Computed values

DFT-r2SCAN gives AmBr3 (space group P63/m) a maximum local spin moment of 6.040 μ_B.